DFT results

NiSi2 (nickel disilicide) (No. 225), Hf solute, chemical potentials bounded by the elemental phases or spontaneous vacancy formation, competing compounds not considered
functional: RPBE on r2SCAN geometries
remark: the same calculation in r2SCAN missed its lab check; this route is in doubt
equilibrium activation energy Q for diffusion via Ni vacancies in the Ni-rich limit, measured from its lowest-energy site: 7.05 eV
equilibrium activation energy Q for diffusion via Ni vacancies in the Si-rich limit, measured from its lowest-energy site: 4.70 eV

Ni2Si (dinickel silicide) (No. 62), Ga solute, chemical potentials bounded by the elemental phases or spontaneous vacancy formation, competing compounds not considered
functional: RPBE on r2SCAN geometries
remark: the same calculation in r2SCAN missed its lab check
equilibrium activation energy Q for diffusion via Ni vacancies in the Ni-rich limit, measured from its lowest-energy site: 4.64 eV
equilibrium activation energy Q for diffusion via Ni vacancies in the Si-rich limit, measured from its lowest-energy site: 1.56 eV

Ni2Al3 (No. 164), Os solute, chemical potentials bounded by the elemental phases or spontaneous vacancy formation, competing compounds not considered
functional: RPBE on r2SCAN geometries
remark: the same calculation in r2SCAN missed its lab check
equilibrium activation energy Q for diffusion via Ni vacancies in the Ni-rich limit, measured from its lowest-energy site: 4.63 eV
equilibrium activation energy Q for diffusion via Ni vacancies in the Al-rich limit, measured from its lowest-energy site: 3.14 eV